{"compound": "Al2Cu2Ag", "space_group": "P4/mbm, #127", "method": "DFT (PBEsol)", "DOS near EF (about ±0.2 eV) [states/eV per atom]": 0.261, "C11 [GPa]": 118.2, "C12 [GPa]": 131.4, "C13 [GPa]": 112.0, "C33 [GPa]": 170.5, "C44 [GPa]": 60.42}
{"compound": "ordered CdSe0.5Te0.5", "space_group": "Pmn21, #31", "system": "(100) surface, slab thickness = 4.5 Å", "method": "HSE06@PBE", "calculated min. direct gap [eV]": 2.662}
{"compound": "AlTa2HfC2", "space_group": "P63/mmc, #194", "system": "point defect B(C), site fraction 1/16", "method": "r²SCAN+SOC", "DOS near EF (about ±0.4 eV) [states/eV per atom]": 0.257}
{"compound": "BiSnSe3", "space_group": "P21/m, #11", "system": "(010) surface, slab thickness = 8.1 Å", "method": "DFT (PBEsol)", "electron affinity [eV]": 4.3}
{"compound": "wurtz-stannite CdAg2GeS4", "system": "point defect Re(Ge), site fraction 1/4", "method": "r2SCAN meta-GGA", "total spin magnetic moment of the cell [Bohr magnetons]": 1, "highest spin magnetic moment among all atomic sites [Bohr magnetons]": 0.504}
{"compound": "ordered YZn2Ga0.5Al1.5", "space_group": "P-4m2, #115", "system": "point defect Y(i)[0], supercell of 30 atoms", "method": "r2SCAN meta-GGA", "largest host-atom relaxation distance [Å]": 1.217}
{"compound": "Bi2YbO4I", "space_group": "P4/mmm, #123", "system": "point defect v(Yb)[0], supercell size: 32 atoms, reference: pure elements", "method": "r2SCAN meta-GGA", "defect formation enthalpy ΔHf [eV]": 12.1}
{"compound": "sodium gallate", "space_group": "I-42d, #122", "system": "(110) surface, slab thickness = 5.5 Å", "method": "HSE06 hybrid DFT", "electron affinity [eV]": 2.5}
{"compound": "Ba3Rh", "space_group": "Cmcm", "system": "(100) surface, 10.6 Å film", "method": "AM05", "work function [eV]": 0.7}
{"compound": "AlZr3N2", "space_group": "P63/mmc, #194", "system": "point defect Sn(Zr) (6-fold site), site fraction 1/24", "method": "PET-OMat-S (machine-learned potential)", "substitution energy E_sub [eV]": 6.4}
{"compound": "tetragonal strontium cobalt tungstate", "system": "(100) surface, slab thickness = 5.5 Å", "method": "DFT (PBEsol)", "remark": "not the ground state", "surface energy σ [J/m²]": 0.8}
{"compound": "ordered PtS0.25Se1.5Te0.25", "space_group": "P1, #1", "system": "point defect N(S), site fraction 1/4", "method": "HSE12", "DOS near EF (about ±0.4 eV) [states/eV per atom]": 0.080}
{"compound": "RhSbSe4", "space_group": "C2/m", "system": "sheet, 1 layer", "method": "r²SCAN+D3(BJ)", "energy of cleavage [J/m²]": 0.4}
{"compound": "Pd3CuIn2", "space_group": "P4/mmm", "system": "(110) surface, 9.2 Å film", "method": "HSE06 hybrid DFT", "DOS near EF (about ±0.2 eV) [states/eV per atom]": 0.352}
{"compound": "SnPt2Sr2", "space_group": "C2/c, #15", "system": "(100) surface, slab thickness = 9.8 Å", "method": "mBEEF", "remark": "doubtful: it includes the strain energy of another functional's geometry", "surface energy σ [J/m²]": 0.7}
{"compound": "TaNb3Ir5", "space_group": "Imm2", "method": "HSE06 hybrid DFT", "remark": "doubtful: the cells may differ in a second way, such as a distortion that only some of them made, so their differences needn't come from the stated change", "DOS near EF (about ±0.4 eV) [states/eV per atom]": 0.378, "excess enthalpy over a mechanical mixture of I4/mmm Ta4Ir5 and I4/mmm Nb4Ir5 [meV atom⁻¹]": -10.39}
{"compound": "AlPdMg2", "space_group": "P63/mmc, #194", "method": "v2-sregTM", "DOS near EF (about ±0.2 eV) [states/eV per atom]": 0.319}
{"compound": "Ni3Cs2S4", "space_group": "Fmmm, #69", "system": "point defect S(i)[0], supercell size: 36 atoms, reference: pure elements", "method": "r²SCAN+rVV10", "defect formation enthalpy ΔHf [eV]": 0.6}
{"compound": "Al3Ag4", "space_group": "Immm, #71", "system": "(100) surface, slab thickness = 7.6 Å", "method": "DFT-LDA", "DOS near EF (about ±0.2 eV) [states/eV per atom]": 0.306}
{"compound": "ordered Cd0.2Zn0.8Se0.7S0.1Te0.2", "space_group": "C2, #5", "method": "Stillinger-Weber (force field)", "polycrystalline shear wave velocity [km s⁻¹]": 2.308, "elastic Debye temperature θD [K]": 264.7}
{"compound": "SnCd6O8", "space_group": "Fm-3m, #225", "system": "point defect v(O)[0] (5-fold site), supercell size: 30 atoms, reference: pure elements", "method": "HSE06 hybrid DFT", "remark": "doubtful: it includes the strain energy of another functional's geometry", "defect formation enthalpy ΔHf [eV]": 3.5}
{"compound": "Fe4ZnMnO8", "space_group": "F-43m, #216", "system": "point defect F(i)[0], supercell of 28 atoms", "method": "HSE06 hybrid DFT", "total spin magnetic moment of the cell [Bohr magnetons]": 17, "highest spin magnetic moment among all atomic sites [Bohr magnetons]": 4.071}
{"compound": "AlGaCu", "space_group": "P4/nmm, #129", "system": "(100) surface, slab thickness = 10.2 Å", "method": "HSE06 hybrid DFT", "remark": "doubtful: it includes the strain energy of another functional's geometry", "surface energy σ [J/m²]": 1.1}
{"compound": "In2Li3", "space_group": "R-3m, #166", "system": "(10-11) surface, slab thickness = 7.8 Å", "method": "r2SCAN meta-GGA", "DOS near EF (about ±0.2 eV) [states/eV per atom]": 0.390}